Calculated properties

At the HSE06 ΔSCF on r2SCAN+rVV10 geometries level, a C atom (in C2H8NSi; bonded to 3 H and C) of the adsorbed product of the step O-SiH2(NEt2)* → O-SiH2(NHEt)* + CH2=CH2 (earlier: SiH2(NEt2)2 binds at O-H and loses NEt2 as HNEt2) on amorphous SiO2 with 4.1 OH per nm² (coverage 0.69 per nm²) (remark: its lab check passed, but had no case like this; one small patch, and a learned potential made the glass; the surface is metastable, as it has a lower form; the product may have lower forms) shows a C 1s binding energy (referenced to the vacuum level of the adsorbate-free surface, calibrated to one measured line) of 290.16 eV.